Compound & Symmetry & Functional & Volume per atom [A^3/atom] \\
\hline
Ta3Cr2 & I4/mmm & PET-OMat-S (machine-learned potential) & 15.5 \\
Ni3Au3Pd2 & C222 & r2SCAN+rVV10 & 14.3 \\